Simulation summary

| crystal | symmetry | method | largest spin moment on one atom [μB] |
|---|---|---|---|
| AgCrTe2 | R3m | GGA-PBE | 3.040 |